DFT results

Compound	Space group	Case	Method	Remark	Result
H2 adsorbed on the bare (111) facet of Cu	-	coverage 1.14 per nm², reacted: split into 2 × H (on Cu), 1 H-H bond opened	rev-vdW-DF2	the same calculation in r2SCAN+rVV10 missed its lab check; other products may be lower	reactive adsorption energy from the gas (negative if exothermic) -0.07 eV
tungsten silicide	I4/mmm, tetragonal	C11b structure, in compression along [100], other stresses relaxed	DFT (r2SCAN)	past the first instability in r2SCAN	ΔV/V0 at a compressive strain of 12% -6.0 %; ΔV/V0 at a compressive strain of 14% -6.3 %; ΔV/V0 at a compressive strain of 14.5% -6.2 %
Ru(0001) with a quarter monolayer of atomic oxygen adsorbed at hcp hollows in a (2×2) arrangement	-	O atom (bonded to H and S; donating an H bond to O) of intact adsorbed MeSO3H, coverage 0.99 per nm²	r²SCAN on r²SCAN+rVV10 geometries	at best metastable, as a reacted form is lower	Bader effective charge of oxygen in the ground state -1.32 e; Bader charge on core-ionised O, counting the hole's positive charge -0.78 e; adsorbate's uptake of Bader electrons in response to core ionisation (overstates the charge transfer) 0.30
a-In–Ga–Zn–O with cation ratio In:Ga:Zn = 1:1:2	-	Zn atom (bonded to 4 O; 3.78 Å from the defect) at an O vacancy holding two H (charge +2; as one H on metal and a hydroxyl; the missing O was bonded to 1 In and 3 Zn; nearest metals Zn at 2.0 Å, Zn at 2.0 Å, In at 2.1 Å, Zn at 2.4 Å and Zn at 3.6 Å)	DFT (r2SCAN)	not checked against measurements; a learned potential made the glass; without the cell's charged background, about 0.2 eV higher per unit of positive charge; with the core hole its sign may differ	initial-state Zn 1s core-level binding energy shift relative to the Zn average in the defect-free film 0.11 eV; defect-induced initial-state shift in the Zn 1s binding energy of the same atom 0.02 eV
amorphous WO3 with 4.1 OH per nm² (a model of tungsten's native oxide)	-	reaction O-H* + MoO2Cl2 → O-MoOCl2(OH)*, 1.46 nm² cell	HSE06-D3(BJ)//r²SCAN+rVV10	not checked against measurements; one patch of a glass that a learned potential made	ΔE, separated reactants → adsorbed products -0.86 eV
SiF3I* dissociation to SiF2I* + F* on Ni-terminated δ-Ni2Si(100) (cell axes ordered b < a < c)	-	-	rev-vdW-DF2	DFT didn't follow the whole path	breaking F-Si bond distance at the TS 2.22 Å; absolute value of the transition-state imaginary frequency, frozen slab 178 1/cm; net QTAIM charge on the adsorbate in the transition state -0.42 e; ZPE correction to the forward barrier -0.05 eV
1,2,4-triazole adsorbed on hydroxylated monoclinic HfO2(-111), with 2.3 terminal OH and 2.3 bridging OH per nm²	-	coverage 0.76 per nm², intact	HSE06-D3//r²SCAN+rVV10	not checked against measurements	E_ads (negative for stable adsorption) -1.65 eV
Al(CH3CH(CH2)CH3)2(CH3CH(CH3)O) adsorbed on Al-terminated γ-TiAl(110)	-	-	rev-vdW-DF2	some starts fell apart, so it may be short-lived	Al–O bond distance in the adsorbate 1.90 Å; C–O bond distance in the adsorbate 1.47 Å
splitting of adsorbed CH2OH into adsorbed CHOH and one hydrogen adatom on the nitrogen-terminated (10-11) plane of epsilon-phase TaN	-	-	RPBE//rev-vdW-DF2	-	forward barrier Ea,fwd, referenced to the adsorbed reactant 0.84 eV
vacancy-compensated Zr-doped rocksalt GaN (Zr on 6.25% and vacancies on 2.08% of all cation sites)	-	stress-free, one quasi-random Ga44Zr3N48 cell	DFT (LDA)	the same calculation in r2SCAN+rVV10 missed its lab check	relative energy with respect to the wurtzite phase 696.8 meV per formula unit
titanium trialuminide	I4/mmm, tetragonal	self-supporting film (orientation (112), thickness 0.23 nm), D022 structure, 1 atomic layer	DFT (r2SCAN)	this method missed its lab check on elements' work functions; magnetic here, unlike the bulk, perhaps spuriously	WF 4.25 eV
gaseous MoO2	-	-	ωB97M(2)//PBE0-D3(BJ)	-	energy of the broken-symmetry singlet relative to the triplet 23.1 kJ mol⁻¹
gaseous FeBr(CO)	-	name: bromo(carbonyl)iron	ωB97M-V//ωB97X-D3(BJ)	-	2S+1 (ground state) 4
D022 tantalum trialuminide	-	D022 structure	r²SCAN + spin-orbit coupling	not checked against measurements	λep 0.159; transport electron-phonon coupling constant λtr along a 0.134; transport EPC constant λtr (c axis) 0.194; logarithmic average phonon frequency ω_log 27.8 meV
perovskite (SrHfO3)_8 cell with 2 H inserted interstitially and 1 of the Sr sites left empty	-	lowest arrangement found, stress-free, space group Pm, pseudocubic axes a ≤ b ≤ c	DFT (LDA)	the same calculation in PBEsol on the r2SCAN+rVV10 structure missed its lab check	electronic contribution to the permittivity along a 4.38; high-frequency relative permittivity ε∞ in the b direction 4.37; ε∞ (E ∥ c) 4.22
(111) surface of germanium with every outermost atom terminated by a single chlorine atom	-	etch step (*Ge)3GeCl + H2O(g) → (*Ge)3Ge(OH) + HCl(g) (H2O replacing Cl), 1.25 nm² cell	HSE06-D3(BJ)//r²SCAN+rVV10 with a ωB97M-V cluster correction	r2SCAN+rVV10 missed its lab check on barriers	energy barrier from the adsorbed reactants to the transition state 1.00 eV; TS energy relative to isolated reactants 0.90 eV; reverse barrier from the adsorbed products 0.58 eV; largest forward energy span between any two states of the reaction profile, including desorption 1.00 eV
interstitial O in amorphous In-Ga-Zn oxide (In:Ga:Zn = 1:4:1)	-	at a site where it rests at charge 0 as a peroxide ion, with O bonded to Ga at 1.89 Å, In at 2.11 Å, and O bonded to Ga at 1.94 Å, Zn at 2.10 Å	DFT (r2SCAN)	a learned potential made the glass; not checked against measurements, and a related check on crystals missed; a single hole may be bound too weakly; one site in one model	(0/1-) level's depth below the conduction band minimum 1.20 eV; (1-/2-) level's depth below the conduction band minimum 1.13 eV; (0/1-) level relative to the valence band maximum 0.63 eV; (1-/2-) level relative to the valence band maximum 0.69 eV
InAs (space group F-43m) doped with 5.6×10²⁰ cm⁻³ Mg occupying 3.12% of the In sublattice	-	periodic array of neutral dopants, at the undoped r2SCAN+rVV10 lattice, no spin-orbit coupling	LAK on r²SCAN geometries	the same calculation in HSE06 missed its lab check	ΔEBM (pristine host, rigid-band model, equal hole density) 0.353 eV; rigid-band optical mass of the undoped host at the same hole density 0.490 m₀; unscreened intraband plasma energy ħω_p of the dopant-free host with the Fermi level rigidly shifted to the same hole density 1.25 eV
gaseous boron trifluoride (BF3)	-	B atom (bonded to 3 F), isolated molecule	r²SCAN on r²SCAN+rVV10 geometries	-	Bader effective charge of boron in the ground state 2.45 e; Bader charge on core-ionised B, counting the hole's positive charge 2.49 e
an adlayer of HCOO on Rh(111)	-	1.01 nm² cell	optB88-vdW//rev-vdW-DF2	-	adsorbate formation energy, averaged over all adsorbates at 8.9/nm², with respect to H2O(g), CH4(g) and H2(g) 1.33 eV; adsorbate formation energy, averaged over all adsorbates at 9.9/nm², with respect to H2O(g), CH4(g) and H2(g) 1.64 eV
a-In–Ga–Zn–O with cation ratio In:Ga:Zn = 1:3:2	-	O atom (bonded to 3 Ga; 2.56 Å from the defect) at interstitial H (charge -1; as H on metal; nearest metals Ga at 1.5 Å, Zn at 2.6 Å, Ga at 3.0 Å, Ga at 3.0 Å and Ga at 3.1 Å)	DFT (r2SCAN)	not checked against measurements; a learned potential made the glass; usually not the lowest form at this charge; without the cell's charged background, about 0.2 eV higher per unit of positive charge; with the core hole its sign may differ	initial-state O 1s core-level binding energy shift relative to the O average in the defect-free film 0.18 eV; defect-induced initial-state shift in the O 1s binding energy of the same atom -0.85 eV
hydroxylated monoclinic ZrO2(-111) surface (4.5 bridging OH/nm²)	-	C atom (in C2H5S; bonded to 2 H, C and S) of reacted EtSH (split into C2H5S (on Zr) and H (on O)), coverage 0.75 per nm²	PBEsol ΔSCF on r²SCAN+rVV10 geometries	not checked against measurements; other products may be lower	core-level C 1s binding-energy shift (relative to C bonded to 2 H, C and S in gaseous EtSH) -1.95 eV
one H2S molecule on freestanding O-doped porous graphene (pore of one missing six-atom ring, 6 substitutional O atoms at the rim)	-	-	transition-state theory on r²SCAN+rVV10	not checked against measurements; rough, by a factor of ten or more; no tunnelling	per-pore rate of crossing the membrane barrier as log₁₀(r/s⁻¹), from the free gas at 25 °C and 1 bar -12.7; base-10 logarithm of the per-pore translocation prefactor in s⁻¹ from the gas phase at 1 bar and 25 °C 3.5; per-pore rate of crossing the membrane barrier as log₁₀(r/s⁻¹), from the free gas at 400 °C and 1 bar -2.7; base-10 logarithm of the per-pore translocation prefactor in s⁻¹ from the gas phase at 1 bar and 400 °C 4.5
a-In–Ga–Zn–O with cation ratio In:Ga:Zn = 2:2:1	-	O atom (bonded to 1 In, 1 Ga and 2 Zn; 3.38 Å from the defect) at interstitial H (charge +1; as a hydroxyl; nearest metals Ga at 2.4 Å, Zn at 2.5 Å, Ga at 2.5 Å, Ga at 2.8 Å and In at 2.9 Å)	DFT (r2SCAN)	such values missed their lab check; a learned potential made the glass; includes a lasting rearrangement of the glass	¹⁷O quadrupole coupling constant (C_Q) 3.51 MHz; EFG tensor asymmetry 0.12